Computed values

According to vdW-DF-cx, TaNbW2C2 (Pm) has a DOS within ~0.4 eV of E_F of 0.389 states/eV per atom. At the HISS level, InGa2 (C2/m) shows a DOS within ~0.4 eV of E_F of 0.360 states/eV per atom.